Calculated properties

formula	symmetry	system	method	result
orthorhombic FePI	Pmn21, No. 31	-2% uniaxial deformation along [010]	DFT (r2SCAN)	strain energy per atom 2.117 meV per atom; applied uniaxial stress (σ > 0 for tension) -1.846 GPa
monoclinic VPt2Se4Te2	C2/m, No. 12	+0.8% uniaxial deformation along [010]	PBE+D3(BJ)	atomic volume 21.7 Å³/atom
orthorhombic ordered TiTa0.5Nb0.5B4	Pmmm, No. 47	under biaxial strain of -1.5% in the (100) plane	PET-OMat-S (machine-learned potential)	strain energy per atom 8.293 meV per atom; mean biaxial stress (tension positive) -10.05 GPa
In2ClI	Amm2	+1.2% biaxial strain in the (001) plane	DFT (LDA)	atomic volume 30.4 Å³/atom